Simulation summary

At the r2SCAN+rVV10//rev-vdW-DF2 level, O adatom on Ir(111) at an hfac precoverage of 1.9×10¹⁴ cm⁻² (1.61 nm² cell, hfac: hexafluoroacetylacetonate) (remark: the same calculation in rev-vdW-DF2 missed its lab check on clean surfaces) shows a formation energy (against H2O(g) and H2(g)) of 0.57 eV. At the r²SCAN level, C interstitial defect in the vicinity of the nitrided SiO<sub>2</sub>/4H-SiC{0001} polar-face interface (0.6 Å into the amorphous SiO2 from interface 2, the C face, (000-1), of 4H-SiC against nitrided SiO2, bonded to 1 N + 1 O + 1 Si at charge +2, bonded to 1 N + 1 O + 2 Si at charge -2, Fermi level at the VBM of 4H-SiC, against graphite) (remark: one site in one model; its depth differs with its charge; not checked against measurements) shows a formation energy (charge +1) of 3.51 eV. At the HSE level, the chlorine-on-oxygen substitutional defect in amorphous indium-gallium-zinc oxide (In:Ga:Zn molar ratio of 1:4:1) (mean over sites, Fermi level at the conduction band minimum, against ½Cl<sub>2</sub> and ½O<sub>2</sub>) (remark: a learned potential made the glass; not checked against measurements; some of its traps are shallow in r2SCAN, and may ionise in a larger cell) shows a formation energy (charge -1) of 3.31 eV. At the r²SCAN level, O at an interstitial site in low-density amorphous InGaZnO<sub>4</sub>, ρ = 4.75 g cm⁻³ (at a site where it rests at charge 0 as a peroxide ion, with O bonded to Ga at 1.91 Å, In at 2.21 Å, and O bonded to Zn at 2.06 Å, In at 2.22 Å, Fermi level at the conduction band minimum, against ½O2) (remark: a learned potential made the glass; not checked against measurements, and a related check on crystals missed; one site in one model; a lower form exists) shows a formation energy (charge 0) of 0.71 eV. At the RPBE//rev-vdW-DF2 level, MeCp adsorbed on Hf/N-terminated HfN(100) (remark: the same calculation in rev-vdW-DF2 missed its lab check) shows a formation energy (against CH4(g) and H2(g)) of 6.42 eV. At the HISS level, hydrogen interstitial near the heterointerface of an amorphous Al<sub>2</sub>O<sub>3</sub> film on amorphous SiO<sub>2</sub> (on the a-Al<sub>2</sub>O<sub>3</sub> side, 2.6 Å from interface 1, bonds: 1 O at charge +1, 2 Al at charge -1, Fermi level at the valence band maximum of a-Al<sub>2</sub>O<sub>3</sub>, chemical potential from H<sub>2</sub> molecules) (remark: one site in one model; not checked against measurements) shows a formation energy (charge +1) of -3.78 eV. According to rev-vdW-DF2, Al(N(CH3)2) adsorbed on Al/Rh-terminated RhAl(110) precovered with 4.0 Cl per nm² (in-plane cell area 1.01 nm²) (remark: this method missed its lab check on clean surfaces) has a formation energy (against Al(s), CH4(g), NH3(g) and H2(g)) of -0.02 eV and a change in adsorption energy from the clean surface (positive if weaker) of 0.03 eV. At the RPBE//rev-vdW-DF2 level, C<sub>2</sub>H<sub>5</sub> on Ru(0001) with 1.9 preadsorbed MeCp ligands per nm² (in-plane cell area 1.59 nm²) (remark: the same calculation in rev-vdW-DF2 missed its lab check on clean surfaces) shows a formation energy (against CH4(g) and H2(g)) of 1.90 eV. According to RPBE//rev-vdW-DF2, atomic H adsorbed on Si-terminated Mo3Si(110) precovered with 5.9 O per nm² (1.35 nm² cell) (remark: the same calculation in rev-vdW-DF2 missed its lab check on clean surfaces) has a formation energy (against H2(g)) of 0.04 eV and a change in adsorption energy from the clean surface (positive if weaker) of -0.03 eV. At the rev-vdW-DF2 level, hydrogen adatom on Si-terminated NbSi<sub>2</sub>(10-12) bearing 13.7 preadsorbed Si atoms per square nanometre (in-plane cell area 1.53 nm²) (remark: this method missed its lab check on clean surfaces; the layer has a lower arrangement that the search missed) shows a formation energy (against H2(g)) of -0.43 eV and a change in adsorption energy from the clean surface (positive if weaker) of 0.02 eV. At the r²SCAN level, interstitial Si near the interface of HfO2/SiO2 on Si(001) (2.5 Å into the amorphous HfO2 from interface 2, the first interface of SiO2 with HfO2, bonded to 1 Hf + 3 O at charge +2, bonded to 1 Hf + 3 O at charge 0, Fermi level at the VBM of Si, against Si) (remark: one site in one model; includes a wider rearrangement of the stack; not converged with the cell's size; not checked against measurements) shows a formation energy (charge +2) of 0.16 eV. At the HISS level, interstitial H near the interface of Al2O3 on cation-terminated In0.5Ga0.5As(001) (5.1 Å into the amorphous Al2O3 from interface 1, the upper cation-terminated (001) face of In0.5Ga0.5As against Al2O3, bonded to 1 O at charge +1, bonded to 2 Al at charge -1, Fermi level at the VBM of In0.5Ga0.5As, against H2 molecules) (remark: one site in one model; includes a wider rearrangement of the stack; not checked against measurements) shows a formation energy (charge +1) of -1.96 eV. According to rev-vdW-DF2, the Al(CH<sub>3</sub>)/Rh(100) adsorption system (remark: this method missed its lab check) has a formation energy (against Al(s), CH4(g) and H2(g)) of -1.75 eV. At the optB88-vdW//rev-vdW-DF2 level, the CH<sub>2</sub>OH adsorbate on the Si termination of HfSi(210) (axis convention b < c < a) (remark: the same calculation in rev-vdW-DF2 missed its lab check) shows a formation energy (against CH4(g), H2O(g) and H2(g)) of 0.90 eV. At the r2SCAN+rVV10//rev-vdW-DF2 level, NH* on Al-terminated Ni<sub>2</sub>Al<sub>3</sub>(10-11) (remark: the same calculation in rev-vdW-DF2 missed its lab check) shows a formation energy (against NH3(g) and H2(g)) of -1.33 eV. At the r2SCAN+rVV10//rev-vdW-DF2 level, CHCNH on Co/Si-terminated CoSi<sub>2</sub>(110) (remark: the same calculation in rev-vdW-DF2 missed its lab check) shows a formation energy (against CH4(g), NH3(g) and H2(g)) of 3.08 eV. According to r²SCAN, interstitial O near the SiO<sub>2</sub>/GaN(1-100) interface (5.4 Å into the GaN from interface 1, bonded to 4 Ga at charge +2, bonded to 1 Ga + 1 N at charge 0, Fermi level at the VBM of GaN, against O2 molecules) (remark: one site in one model; includes a wider rearrangement of the stack; the defect moves or rebonds away from this site; not checked against measurements) has a formation energy (charge +2) of -0.17 eV and a formation energy (charge +1) of 0.53 eV. According to RPBE//rev-vdW-DF2, SiBrCl* on Si-terminated Mo<sub>5</sub>Si<sub>3</sub>(110) (remark: the same calculation in rev-vdW-DF2 missed its lab check) has a formation energy (against HCl(g), SiH4(g), HBr(g) and H2(g)) of -1.92 eV. According to DD-PBE0, a substitutional fluorine impurity (F_O) in an amorphous oxide of Ga and Zn in the atomic ratio 1:2 (O site originally coordinated by two Ga (1.83, 1.85 Å) and one Zn (1.99 Å), Fermi level at the CBM, referenced to ½F<sub>2</sub> and ½O<sub>2</sub>) (remark: a learned potential made the glass; not checked against measurements; one site in one model; includes a lasting rearrangement of the glass) has a formation energy (charge +1) of 0.36 eV. According to HSE, near-interface N vacancy in Al<sub>2</sub>SiO<sub>5</sub>/GaN(0001) (6.1 Å into the GaN from interface 2, the N face, (000-1), of GaN against Al2SiO5, at a site bonded to 4 Ga, Fermi level at the VBM of GaN, against N2 molecules) (remark: one site in one model; not checked against measurements) has a formation energy (charge +2) of 0.01 eV, a formation energy (charge +1) of 0.77 eV, a formation energy (charge 0) of 4.16 eV and a formation energy (charge -1) of 7.37 eV. At the HSE level, interstitial F in amorphous In-Ga-Zn oxide (In:Ga:Zn = 4:1:1) (at a site where it rests at charge -1 as a fluoride ion, with F bonded to Zn at 2.02 Å, Zn at 2.14 Å, In at 2.26 Å, Fermi level at the conduction band minimum, against ½F2) (remark: a learned potential made the glass; not checked against measurements; one site in one model; includes a lasting rearrangement of the glass) shows a formation energy (charge -1) of -3.18 eV. At the RPBE//rev-vdW-DF2 level, Ru(acac)2 adsorbed on Al-terminated RuAl(100) precovered with 7.4 Al per nm² (1.61 nm² cell, acac: acetylacetonate) (remark: the same calculation in rev-vdW-DF2 missed its lab check on clean surfaces) shows a formation energy (against Ru(s), CH4(g), H2O(g) and H2(g)) of 11.33 eV. At the rev-vdW-DF2 level, CH<sub>3</sub>C(C)CH<sub>3</sub>/D0_23-ZrAl<sub>3</sub>(110) (Al-terminated) (remark: this method missed its lab check) shows a formation energy (against CH4(g) and H2(g)) of 3.32 eV. At the r²SCAN level, W-for-Si substitution near the SiO<sub>2</sub>/Si<sub>3</sub>N<sub>4</sub> interface (1.2 Å into the amorphous SiO2 from interface 2, at a site bonded to 1 N + 3 O, Fermi level at the VBM of amorphous Si3N4, against bcc W and Si) (remark: one site in one model; not checked against measurements) shows a formation energy (charge +2) of 4.15 eV, a formation energy (charge +1) of 3.10 eV and a formation energy (charge 0) of 4.35 eV. According to HSE06 (relaxed in HSE06), interstitial O in a non-crystalline In-Ga-Zn mixed oxide (In:Ga:Zn = 2:1:2 by moles of metal) (site hosting a peroxide anion at net defect charge 0, cation–O distances 1.88 Å (Ga) and 2.24 Å (In) for one atom, 2.19 and 2.24 Å (both In) for the other, electron chemical potential at the CBM, ½O<sub>2</sub> reference state) (remark: a learned potential made the glass; not checked against measurements, and a related check on crystals missed; one site in one model; includes a lasting rearrangement of the glass) has a formation energy (charge -2) of -0.73 eV. At the HISS level, an O vacancy in the near-interface region of amorphous HfO<sub>2</sub> on a single WS<sub>2</sub> layer (in a-HfO<sub>2</sub>, 3.0 Å from interface 2, site bonded to 4 Hf, E<sub>F</sub> at the monolayer WS<sub>2</sub> VBM, referenced to molecular O<sub>2</sub>) (remark: one site in one model; not checked against measurements) shows a formation energy (charge +1) of 4.15 eV and a formation energy (charge 0) of 6.71 eV. According to r2SCAN+rVV10//rev-vdW-DF2, adsorbed Al(CH<sub>3</sub>)<sub>2</sub> on NiAl(110) (mixed Al/Ni termination, CH<sub>3</sub> precoverage 7.5 nm⁻²) (in-plane cell area 0.94 nm²) (remark: the same calculation in rev-vdW-DF2 missed its lab check on clean surfaces; the layer rearranges into a higher form than its reference, and a lower one may exist; an adsorbed state may be short-lived; the layer has a lower arrangement that the search missed) has a formation energy (against Al(s), CH4(g) and H2(g)) of 1.12 eV and a change in adsorption energy from the clean surface (positive if weaker) of 0.95 eV. According to RPBE on r2SCAN geometries, a neutral vacant Ti site in TiSi (titanium silicide) in Pnma (rich limits from the elemental reference phases or the onset of spontaneous vacancy formation, neglecting secondary compound phases) (remark: not checked against measurements) has a formation energy (Ti-rich) of 3.09 eV and a formation energy (Si-rich) of 1.61 eV. According to rev-vdW-DF2, PtOCp adsorbed on Pt(111) (remark: this method missed its lab check; an adsorbate's ring lies on the surface, and has nearly left its metal) has a formation energy (against Pt(s), CH4(g), H2O(g) and H2(g)) of 6.41 eV. At the HSE level, N on Si's site near the interface of SiO2 on Si(001) (1.5 Å into the Si from interface 2, at a site bonded to 2 O + 2 Si, Fermi level at the VBM of Si, against N2 molecules and Si) (remark: one site in one model; a nearby site is lower; a lower state of another sort isn't counted; not checked against measurements) shows a formation energy (charge -3) of 8.20 eV. According to HSE, missing oxygen atom in amorphous In-Sn-Zn oxide with In, Sn and Zn in the atomic ratio 4:1:1 (mean over 4 sampled sites with 3 In + 1 Zn around O, Fermi level at the conduction band bottom, relative to ½O<sub>2</sub>) (remark: a learned potential made the glass; not checked against measurements) has a formation energy (charge +2) of 1.47 eV. At the HISS level, P_In near the interface of pseudomorphic In<sub>0.5</sub>Ga<sub>0.5</sub>As on InP(001) (6.8 Å into the InP from interface 1, at a site bonded to 4 P, Fermi level at the VBM of In0.5Ga0.5As, against black P and tetragonal In) (remark: one site in one model; a hybrid's energy for a metal is a doubtful reference; not checked against measurements) shows a formation energy (charge +2) of 1.86 eV, a formation energy (charge +1) of 2.46 eV, a formation energy (charge 0) of 3.21 eV and a formation energy (charge -1) of 4.67 eV.